Simulation summary

Crystal; Symmetry; System; Method; Remark; Result
SrCr2SnO6; R3; -; r²SCAN+U; -; "mean phonon frequency (Sr) 155 cm-1; mean phonon frequency (Cr) 310 cm-1; mean phonon frequency (Sn) 201 cm-1; mean phonon frequency (O) 450 cm-1"
Sr2ZnSnS5; Cmc21; -; DFT (r2SCAN); -; highest polar longitudinal frequency 356 cm-1
Cr2VS4; C2/m; calculated at 600 K; DFT (r2SCAN); -; "lattice thermal conductivity within one 100 nm grain (a) 3.6 W/(m K); lattice thermal conductivity within one 100 nm grain (b) 5.6 W/(m K); lattice thermal conductivity within one 100 nm grain (c) 4.5 W/(m K)"
NaVSi2O6 pyroxene; -; calculated at 600 K; r²SCAN+U; -; "lattice thermal conductivity within one 100 nm grain (a) 3.1 W/(m K); lattice thermal conductivity within one 100 nm grain (b) 2.9 W/(m K); lattice thermal conductivity within one 100 nm grain (c) 5.2 W/(m K)"
Zr6RuTe2; P-62m; -; DFT (r2SCAN); -; "percent change of axes for 1 percent of volume (a) 0.32; percent change of axes for 1 percent of volume (c) 0.35"
Ca3Te2S; P-3m1; holes; HSE06+SOC; -; "highest power factor over relaxation time (300 K) 2.8 ×10¹⁰ W/(m K² s); highest power factor over relaxation time (600 K) 7.1 ×10¹⁰ W/(m K² s); highest power factor over relaxation time (900 K) 12 ×10¹⁰ W/(m K² s)"
BaCa2Y6O12; P-6; holes; r²SCAN+SOC; The holes are so heavy that they may hop rather than move in bands, which the calculation assumes; "Seebeck coefficient at 300 K (doping 1e+18 per cm³) 755 μV/K; Seebeck coefficient at 300 K (doping 1e+19 per cm³) 557 μV/K; Seebeck coefficient at 300 K (doping 1e+20 per cm³) 360 μV/K; Seebeck coefficient at 300 K (doping 1e+21 per cm³) 170 μV/K"
Sr2GaSbS5; Cmc21; -; hybrid DFT (HSE06); -; "electronic permittivity 6.18; refractive index 2.49; birefringence 0.281; reflectance below the gap 0.182; electronic polarisability 32.9 Å³ per formula unit"
Ca2Ni6P5; I4/mmm; -; DFT (r2SCAN); -; "plasma energy (a) 4.5 eV; plasma energy (c) 3.3 eV"
BaAsS3; P21/c; -; r²SCAN and r²SCAN+rVV10; -; static permittivity 8.8
AgAuTe; C2/m; -; r²SCAN+SOC; The undoped crystal's own electrons and holes change the coefficient by 10 μV/K or more up to 10²¹ per cm³ at 300 K, up to 10²¹ at 600 K and up to 10²¹ at 900 K, and the second set's often at heavier doping and lower temperature too. Those values hang on the overlap, and on giving electrons and holes the same relaxation time. r2SCAN can close a real gap. HSE06 gives these bands no gap; "undoped carriers of each sign (300 K) 4.5e+20 per cm³; undoped carriers of each sign (600 K) 4.7e+20 per cm³; undoped carriers of each sign (900 K) 5.2e+20 per cm³"
Ti2O(PO4)2; P-1; holes; HSE06+SOC; The holes are so heavy that they may hop rather than move in bands, which the calculation assumes; "Seebeck coefficient at 900 K (doping 1e+18 per cm³) 798 μV/K; Seebeck coefficient at 900 K (doping 1e+19 per cm³) 600 μV/K; Seebeck coefficient at 900 K (doping 1e+20 per cm³) 402 μV/K; Seebeck coefficient at 900 K (doping 1e+21 per cm³) 208 μV/K"